With MACE-MPA-0 (machine-learned potential), we obtain for CaCu₂O₂ (I4₁/amd, #141) (-0.8% uniaxial strain along [110]) an energy relative to the unstrained cell of 0.165 meV/atom and a uniaxial stress, positive in tension of -0.492 GPa.